Formula, Symmetry, System, Method, Remark, Result
α-cristobalite SiO2(101) with 4.9 single silanols per nm², -, "surface O atom (bonded to H and Si, and to Hf of the adsorbate; level with the adsorbate-free surface's top heavy atom) beside the adsorbed product of the step O-Hf(NEtMe)3* + iPrOH → O-Hf(NEtMe)2(OiPr)* + HNEtMe (earlier: Hf(NEtMe)4 binds at O-H and loses NEtMe as HNEtMe), coverage 0.61 per nm²", PBEsol ΔSCF on r2SCAN+rVV10 geometries, "its lab check passed, but had no case like this; the product may have lower forms", "O 1s core-level binding energy (CLBE, from the surface's pre-adsorption vacuum level, aligned to one measured peak) 538.68 eV; O 1s chemical shift referenced to the substrate's own O 1s line 0.74 eV"
cyclo[CH2CH2CH2CH2CH2] adsorbed on Mo/N-terminated β-Mo2N(001), -, -, detailed balance with unit sticking on r2SCAN+rVV10//rev-vdW-DF2, the same calculation in rev-vdW-DF2 missed its lab check on binding energies, log₁₀ of the desorption rate coefficient in s⁻¹ at 200 °C 8.2; log₁₀ of the desorption rate coefficient in s⁻¹ at 300 °C 9.6; log₁₀ of the desorption rate coefficient in s⁻¹ at 400 °C 10.5
gas-phase ion-pair process e⁻ + TaCl₄(NH₂) → TaCl₄⁺ + NH₂⁻ + e⁻, -, -, r2SCAN-D4//ωB97X-D3(BJ), not checked against measurements, thermochemical threshold at 0 K 10.09 eV
amorphous InGaZnO₄ cooled from the melt at 3 K/ps, -, "Zn atom (bonded to 4 O; 3.79 Å from the defect) at an O vacancy holding one H (charge -1; as H on metal; the missing O was bonded to 1 In, 1 Ga and 2 Zn; nearest metals Ga at 1.7 Å, Zn at 1.9 Å, In at 2.4 Å, Zn at 2.5 Å and Ga at 3.5 Å)", LAK on r2SCAN geometries, "such values missed their lab check; a learned potential made the glass; it may ionize in a larger cell; metals trap two of the electrons, and in HSE06 such forms are almost never as stable as charge +1; the sign means little, as η is near 1", ⁶⁷Zn NQCC (C_Q) -29.8 MHz
gaseous BCl2(OEt)⁺, -, "doublet, cation of: dichloro(ethoxy)borane", ωB97X-D3(BJ), -, ZPVE 2.013 eV
gas-phase ion-pair process e⁻ + Si(SiCl₃)Cl → SiCl⁺ + SiCl₃⁻ + e⁻, -, -, PBE0-D3(BJ)//ωB97X-D3(BJ), not checked against measurements, thermochemical threshold at 0 K 7.14 eV
wurtzite AlN, P63mc, "Mo migration by the interstitial mechanism, path: the lowest for long-range travel within one plane, charge +2", r2SCAN, not checked against measurements, migration energy barrier 2.27 eV; ΔV_m (> 0 if the migration barrier rises under compression) 0.5 Å³
diamond cubic Si, Fd-3m, "Sb on Si's site next to interstitial C, charge 0, Cs symmetry", HSE06 at r2SCAN's lattice, -, "average C–Si bond length (3 bonds of the defect C, 64-site supercell, single k-point) 1.770 Å"
GaN(101̄0) passivated with a single OH on every outermost Ga and a single H on every outermost N, -, "etch step *Ga + *OH + HF(g) + H2O(g) → *Ga-F + H2O(g) + H2O(g) (HF turning OH into H2O, with H2O as the proton's relay), 0.99 nm² supercell", transition-state theory on r2SCAN+rVV10, not checked against measurements; the products lie above the transition state, log₁₀ of the surface reaction rate constant k (s⁻¹) from the adsorbed state at 25 °C 9.9; log₁₀ of the surface reaction rate constant k (s⁻¹) from the adsorbed state at 250 °C 10.8; log₁₀ of the surface reaction rate constant k (s⁻¹) from the adsorbed state at 600 °C 11.4
hydroxylated anatase TiO₂(001) (4.7 terminal OH nm⁻²), -, "reaction O-H* + InMe3 → O-InMe2* + CH4 (first ligand exchange), surface cell area 1.28 nm²", transition-state theory on RPBE//r2SCAN+rVV10, r2SCAN+rVV10 missed its lab check on barriers, "log10 r (r in s⁻¹ per free site), from the gas phase at 1 Torr and 100 °C -5.0; log10 r (r in s⁻¹ per free site), from the gas phase at 1 Torr and 200 °C -4.0; log10 r (r in s⁻¹ per free site), from the gas phase at 1 Torr and 300 °C -3.4; log10 r (r in s⁻¹ per free site), from the gas phase at 1 Torr and 400 °C -2.9"
"vacancy-compensated Sc-doped Pca2₁ Hf₀.₅Zr₀.₅O₂, Sc on 18.8% of cation sites and vacancies on 4.69% of O sites", -, "fully relaxed, single Hf₁₃Zr₁₃Sc₆O₆₁ SQS", r2SCAN+rVV10, the polar phase is strongly distorted; a more distorted form of the stress-free polar phase is lower; linear only in small fields, "mean static k value at fixed strain 29.3; static relative permittivity ε_r along the long axis a at constant strain 22.3; constant-strain static dielectric constant, b-axis component 25.7; static relative permittivity ε_r along the polar c-axis at constant strain 39.9"
gaseous Si(NHMe), -, name: (methylamido)silicon, PBE0-D3(BJ)//ωB97X-D3(BJ), not checked against measurements; a ground state's spin is unsure; the ion is at best metastable, electron affinity E(optimized neutral) − E(optimized anion) 0.14 eV; vertical photodetachment energy of the anion 0.38 eV
the gas-phase dissociative ionization e⁻ + Ir(thd)(CO) → Ir(CO) + thd⁺ (rearranged) + 2 e⁻, -, "thd: 2,2,6,6-tetramethyl-3,5-heptanedionato", B2GP-PLYP-D3(BJ)//ωB97X-D3(BJ), not checked against measurements, thermochemical threshold at 0 K 9.80 eV
neutral Kr atom interacting with a neutral Re atom in vacuum, -, "lowest-lying state found, measured from the free-atom dissociation limit", scalar-relativistic ωB97M-V, "not checked against measurements; lacks spin-orbit coupling, which matters here", interatomic potential energy U(r) at r = 1.8 Å 9.453 eV; interatomic potential energy U(r) at r = 2 Å 4.849 eV; interatomic potential energy U(r) at r = 2.2 Å 2.578 eV; interatomic potential energy U(r) at r = 2.4 Å 1.476 eV; interatomic potential energy U(r) at r = 2.6 Å 0.881 eV; interatomic potential energy U(r) at r = 2.8 Å 0.523 eV
GaAl7N8, Cm, "As on Al's site, an ordered alloy, on the 2a site with 4 N neighbours at a mean 1.90 Å", r2SCAN, -, Bader charge on As for defect charge state q = +2 2.23 e; Bader charge on As for defect charge state q = 0 1.30 e; Bader charge on As for defect charge state q = -1 0.72 e; Bader charge on As for defect charge state q = -2 0.17 e
"Al-terminated P6322 Al5W(0001) with a flat, clean surface", -, primitive surface cell, LAK + Boltzmann transport, the same calculation in r2SCAN missed its lab check on pure metals, "diffuse scattering fraction 1 - p (0 for specular scattering) 0.008; dρ/d(1/t) per surface in the thick-film limit 0.34 μΩ cm nm; pre-relaxation diffuseness 1 - p of electron scattering (0 if perfectly specular) 0.015; Δρ·d per surface, thick-film limit, p = 0 41.60 μΩ cm nm"
non-crystalline HfO₂ with 6.7 surface OH groups per square nanometer, -, "reaction O-H* + Hf(MeCp)2Me(OMe) → O-Hf(MeCp)2Me* + MeOH (Hf(MeCp)2Me(OMe) = methoxo(methyl)bis(methylcyclopentadienyl)hafnium) at a full inhibitor layer of acetylacetone (enol) (bound by Hacac + OH* → C5H7O2* + H2O; 3.3 per nm²), 1.19 nm² surface unit cell, gas-phase pressure of 10 Pa", transition-state theory on optB88-vdW//r2SCAN+rVV10, "not checked against measurements; a higher saddle may lie on the way; a lower path may exist; a spectator ligand has slipped on or left its metal; a surface atom is drawn up, over an unknown barrier; an unconfirmed saddle; one patch of a glass that a learned potential made; with estimated vibrations", "log10 of the site-normalised net rate (s⁻¹) at 150 °C, parallel reactions not considered -30.4; log10 of the site-normalised net rate (s⁻¹) at 250 °C, parallel reactions not considered -25.2; log10 of the site-normalised net rate (s⁻¹) at 350 °C, parallel reactions not considered -21.8"
reaction TiBr4* + Si* → TiBr3* + SiBr* on Si-terminated C54-TiSi2(111), -, -, harmonic transition-state theory on optB88-vdW//rev-vdW-DF2, "the same calculation in rev-vdW-DF2 missed its lab check on barriers; the barrier may be too low, as DFT didn't follow the whole path", "log10(k_rev/s⁻¹) at 300 °C, per site at unit coverages 7.9"
the reaction N2H4* + F* → NH2NH* + HF* on W(110), -, -, harmonic transition-state theory on optB88-vdW//rev-vdW-DF2, the same calculation in rev-vdW-DF2 missed its lab check on barriers, "log10(k_rev/s⁻¹) at 300 °C, per site at unit coverages 8.5"
gaseous Zr(MeCp)2Me, -, name: methylbis(methylcyclopentadienyl)zirconium, PBE0-D3(BJ)//ωB97X-D3(BJ), not checked against measurements; a ground state's spin is unsure, electron affinity E(optimized neutral) − E(optimized anion) 0.16 eV; vertical photodetachment energy of the anion 0.22 eV
Rh(111) with 1.0 Cl per nm² on its terrace, -, "etch step *Rh + *Cl → RhCl(g) (the Rh is an adatom, and takes Cl from the terrace), 0.99 nm² cell", RPBE//r2SCAN+rVV10, not checked against measurements; its electronic state is in doubt; r2SCAN+rVV10's magnetism here may be an artefact; the open-shell product is less sure, "maximum energy climb along the path through desorption, from any state to a later one 3.08 eV"
NiAl, Pm-3m, "Li migration by the vacancy mechanism, on Ni's site, paired with a vacancy of Ni", r2SCAN, -, "Q_Bader(Li), lowest-energy state 0.81 e; m_Li, lowest-energy state 0.0 Bohr magnetons; ΔV_rel (ground state) -0.4 Å³; shortest Li-Al distance in the lowest-energy state 2.51 Å; shortest Li-Ni distance in the lowest-energy state 2.84 Å"
H₂ adsorbed on Mo(110) with a precoverage of 4.5 N(CH₃)₂ nm⁻², -, 1.12 nm² surface supercell, rev-vdW-DF2, this method missed its lab check on clean surfaces; it may split as it lands, adsorption energy ΔE_ads (exothermic negative) -0.06 eV
gas-phase dissociative electron attachment e⁻ + Ni(CO)(PMe3) → Ni(PMe3)⁻ (as loosely held pieces) + CO, -, -, B2GP-PLYP-D3(BJ)//ωB97X-D3(BJ), not checked against measurements; the double hybrid and the other functionals disagree, thermochemical threshold at 0 K 3.72 eV
elementary step CH₄* → CH₃* + H* on the Ni-terminated (100) surface of δ-Ni₂Si (axes b < a < c), -, -, RPBE//rev-vdW-DF2, -, "transition-state energy relative to the adsorbed reactant 0.91 eV; E_a,app (from the gas-phase reactant) 1.00 eV"
adsorbate-free Ni(111) surface, -, "ordered monolayer of the thiol C4H10S (R-SH → RS* + ½ H2, R = butyl), 4.81 × 10¹⁴ molecules/cm², 1 per cell", r2SCAN+rVV10 on rev-vdW-DF2 geometries, not checked against measurements, "ΔE_rxn per molecule (vs uncoated surface + gas, negative if favourable) -2.06 eV; work function of the bare surface 5.00 eV"
gas-phase addition of HI to MoOCl₄ to form Mo(OH)Cl₄I, -, -, PBE0-D3(BJ)//ωB97X-D3(BJ), not checked against measurements, enthalpy barrier at 298 K with respect to the free reactants on the singlet potential energy surface 93.5 kJ/mol
MgGa, "I4₁/a, no. 88", DFT-r2SCAN optimised crystal structure, r2SCAN with spin–orbit coupling, -, "a-axis ρ₀λ figure of merit in the constant-mean-free-path approximation 14.4 ×10⁻¹⁶ Ω m²; product of bulk resistivity and electron mean free path for current along c, with constant mean free path 24.2 ×10⁻¹⁶ Ω m²; resistivity-mean free path product ρλ in the constant-λ approximation (from the orientationally averaged conductivity) 16.7 ×10⁻¹⁶ Ω m²"
gas-phase TaCl₃(OH) fragmentation yielding TaCl₃ and OH, -, -, r2SCAN-D4//ωB97X-D3(BJ), not checked against measurements; a ground state's spin is unsure, BDE at 0 K 4.88 eV
Zn at the Σ9 (221)[1-10] symmetric tilt grain boundary in fcc Cu, -, one solute atom per 0.77 nm², RPBE, only its sign in r2SCAN was checked against measurements, "effect of solute on work of separation, per solute atom, Rice-Wang (positive = cohesion-enhancing, negative = embrittling), without solute rearrangement to other surface sites -0.16 eV"
Al adsorbed on free-standing monolayer 1T-HfS₂, -, -, dielectric-dependent range-separated hybrid r2SCAN, "a shallow level, mostly set by the cell's size; depends on the cell's size; such values missed their lab check", ε(+/0) − E_v 2.36 eV; E_c − ε(+/0) 0.70 eV; ε(+1/0) − E_vac -5.14 eV
dissociative electron capture by gaseous As(CF₃)₃ to form the As(CF₃)₂⁻ anion and neutral CF₃, -, -, r2SCAN-D4//ωB97X-D3(BJ), not checked against measurements, thermochemical threshold at 0 K -0.01 eV